{"compound": "InP(100) covered by SrF2(110), fit 4", "experimental value": "the interface of SrF2 with InP: valence band offset 6.4 eV (in size, (001) face, photoemission), conduction band offset 3.46 eV (in size, (001) face, photoemission)", "method": "r²SCAN+rVV10 with HSE06 band edges", "band offset VBM(SrF2) − VBM(InP) [eV]": -5.29, "band offset CBM(SrF2) − CBM(InP) [eV]": 2.40}
{"compound": "Pnma K2SO4(100) on C2/m NiPS3(001)", "method": "r²SCAN+rVV10 with HSE06 band edges", "band offset VBM(K2SO4) − VBM(NiPS3) [eV]": 0.140, "band offset CBM(K2SO4) − CBM(NiPS3) [eV]": 4.73}
{"compound": "PbS(100) covered by ZnTe(110), fit 2", "method": "r²SCAN+rVV10 with HSE06 band edges", "band offset VBM(ZnTe) − VBM(PbS) [eV]": 0.127, "band offset CBM(ZnTe) − CBM(PbS) [eV]": 1.72}
{"compound": "KBrO3(11-20) covered by NaF(100)", "method": "r²SCAN+rVV10 with HSE06 band edges", "band offset VBM(NaF) − VBM(KBrO3) [eV]": -1.61, "band offset CBM(NaF) − CBM(KBrO3) [eV]": 2.44}
{"compound": "NaInSe2(10-14) covered by NaBr(100)", "method": "r²SCAN+rVV10 with HSE06 band edges", "band offset VBM(NaBr) − VBM(NaInSe2) [eV]": -1.49, "band offset CBM(NaBr) − CBM(NaInSe2) [eV]": 2.07}
{"compound": "K3AuO(110) covered by LiCl(100), fit 2", "method": "r²SCAN+rVV10 with HSE06 band edges", "band offset VBM(LiCl) − VBM(K3AuO) [eV]": -4.22, "band offset CBM(LiCl) − CBM(K3AuO) [eV]": 2.27}
{"compound": "Fm-3m PbSe(110) on I41/amd ScVO4(100)", "method": "r²SCAN+rVV10 with HSE06 band edges", "band offset VBM(PbSe) − VBM(ScVO4) [eV]": 3.64, "band offset CBM(PbSe) − CBM(ScVO4) [eV]": -0.192}
{"compound": "SrP(10-10) covered by LiI(110)", "method": "r²SCAN+rVV10 with HSE06 band edges", "band offset VBM(LiI) − VBM(SrP) [eV]": -2.58, "band offset CBM(LiI) − CBM(SrP) [eV]": 1.25}
{"compound": "MgB7(011) covered by trigonal SiO2(10-10)", "method": "r²SCAN+rVV10 with HSE06 band edges", "band offset VBM(SiO2) − VBM(MgB7) [eV]": -3.40, "band offset CBM(SiO2) − CBM(MgB7) [eV]": 2.31}
{"compound": "hexagonal CuAlO2(10-10) covered by SrBi2Ta2O9(100)", "method": "r²SCAN+rVV10 with HSE06 band edges", "band offset VBM(SrBi2Ta2O9) − VBM(CuAlO2) [eV]": -1.88, "band offset CBM(SrBi2Ta2O9) − CBM(CuAlO2) [eV]": -1.64}
{"compound": "LiNbO2(0001) covered by Li2O(111)", "method": "r²SCAN+rVV10 with HSE06 band edges", "band offset VBM(Li2O) − VBM(LiNbO2) [eV]": -2.50, "band offset CBM(Li2O) − CBM(LiNbO2) [eV]": 1.80}
{"compound": "BiGaO3(100) covered by tetragonal ZrO2(001), fit 2", "method": "r²SCAN+rVV10 with HSE06 band edges", "band offset VBM(ZrO2) − VBM(BiGaO3) [eV]": -0.693, "band offset CBM(ZrO2) − CBM(BiGaO3) [eV]": 2.06}
{"compound": "Fm-3m KCl(100) on R-3m CuRhO2(01-12)", "method": "r²SCAN+rVV10 with HSE06 band edges", "band offset VBM(KCl) − VBM(CuRhO2) [eV]": -3.03, "band offset CBM(KCl) − CBM(CuRhO2) [eV]": 1.27}
{"compound": "Si(111) covered by MgSb2O6(001)", "method": "r²SCAN+rVV10 with HSE06 band edges", "band offset VBM(MgSb2O6) − VBM(Si) [eV]": -2.92, "band offset CBM(MgSb2O6) − CBM(Si) [eV]": -0.760}
{"compound": "Cu2CdGeSe4(001) covered by RbF(100)", "method": "r²SCAN+rVV10 with HSE06 band edges", "band offset VBM(RbF) − VBM(Cu2CdGeSe4) [eV]": -4.00, "band offset CBM(RbF) − CBM(Cu2CdGeSe4) [eV]": 2.91}
{"compound": "rhombohedral GeTe(11-20) covered by ZrSiO4(100)", "method": "r²SCAN+rVV10 with HSE06 band edges", "band offset VBM(ZrSiO4) − VBM(GeTe) [eV]": -4.45, "band offset CBM(ZrSiO4) − CBM(GeTe) [eV]": 1.33}